Within r2SCAN meta-GGA, K3IO5 in P4/nmm, tetragonal is found to have a mean Bader charge on potassium atoms of 0.87 e, a mean Bader charge on iodine atoms of 3.42 e and a mean Bader charge on oxygen atoms of -1.21 e.